{"compound": "Mg2ZnO3", "space_group": "P2/m", "system": "Li incorporated on the Zn sublattice (Li_{Zn}), 1 out of 8", "method": "PBE+D3(BJ)", "remark": "doubtful: it includes the strain energy of another functional's geometry", "substitution energy [eV]": -0.16}